Simulation summary

trigonal Y2Au6Al intermetallic (space group #164); r²SCAN; absorptive part of the interband relative permittivity at 3 eV: 4.2; absorptive part of the interband relative permittivity at 5 eV: 7.2
trigonal PdCu4Ga intermetallic (space group #164); r²SCAN; absorptive part of the interband relative permittivity at 3 eV: 6.8; absorptive part of the interband relative permittivity at 5 eV: 7.1
monoclinic sodium indium chromium sulfide (Na3InCr2S6) (space group #12); r²SCAN; effective mass of electrons: 2.00 m_0
orthorhombic magnesium palladium antimonide (MgPd4Sb) (space group #65); r²SCAN; volume per atom: 16.1 Å³/atom
Ni4GeSi3 (space group P21/m); r²SCAN; product of resistivity and electron mean free path along the least favourable axis: 16.7 ×10⁻¹⁶ Ω m²
K3CePm2Se6 (space group C2/m); r²SCAN+rVV10; formation energy per atom: -2.04 eV atom⁻¹
orthorhombic hafnium titanium germanide (HfTi2Ge) (space group #63); r²SCAN; smallest titanium–titanium separation d_min: 2.70 angstrom; nearest-neighbour Ti–Ge distance: 2.74 angstrom; nearest-neighbour Hf–Ge distance: 2.77 angstrom
monoclinic Fe2Pr2Si2C (space group #12); r²SCAN; formation energy per atom: -0.51 eV atom⁻¹
tetragonal Cu2CaSr2O4Cl2 (space group #139); r²SCAN+U; maximum sphere-projected spin moment: 0.56 Bohr magnetons
tetragonal Sr4SiAs4 (space group #137); r²SCAN+rVV10; electric field gradient V_zz at As: 18.6 ×10²¹ V/m²; As quadrupolar asymmetry parameter η_Q: 0.43; absolute value of eQV_zz/h at the arsenic nucleus: 140 MHz; highest nuclear quadrupole resonance frequency of arsenic: 72.0 MHz
monoclinic Sr3Ca2Pt2 intermetallic (space group #12); r²SCAN; real part of the relative permittivity at 633 nm: -7.6; imaginary dielectric function ε_2(633 nm): 9.9
orthorhombic Cu3Ag intermetallic (space group #51); r²SCAN; product of resistivity and electron mean free path along the least favourable axis: 8.29 ×10⁻¹⁶ Ω m²